Computed values

When VMn5Ni2O12 (space group C2/m) is calculated with PBE+U, the largest local spin magnetic moment μ_spin is 4.070 Bohr magnetons.